Computed values

| compound | system | theory | remark | atoms-in-molecules (AIM) charge on O in the ground state [e] | final-state partial charge on O from Bader analysis, including the charge of the core hole [e] |
|---|---|---|---|---|---|
| hydroxylated monoclinic HfO2(-111), with 2.3 terminal OH and 2.3 bridging OH per nm² | surface O atom (bonded to H and 3 Hf; donating an H bond to Cl; 1.1 Å below the adsorbate-free surface's top heavy atom) beside reacted SiMeCl3 (split into CH3Cl2Si (on Hf and O) and Cl (on Hf)), coverage 0.76 per nm² | r2SCAN on r2SCAN+rVV10 geometries | other products may be lower | -1.37 | -0.88 |